First-principles data

1. fluorinated monoclinic HfO2(001), with 7.6 bridging F per nm², F atom (in C5HF6O2; bonded to C, and to Hf of the surface) of reacted hexafluoroacetylacetone (enol) (split into C5HF6O2 (on Hf) and H (on O)), coverage 0.95 per nm²: HSE06 ΔSCF on r²SCAN+rVV10 geometries (remark: not checked against measurements; one of several forms of this termination; the surface is metastable, as it has a lower form; other products may be lower) core-level F 1s binding-energy shift (relative to F bonded to C in gaseous Hhfac, a mean over 3 such atoms) -0.46 eV